DFT results

[r²SCAN] monoclinic Nb₂Al₂CaSrO₁₀ in Pc: volume = 13.0 Å³/atom
[r²SCAN+rVV10] hexagonal W₂TaTlTe₆ in P-62m: formation energy = -0.17 eV/atom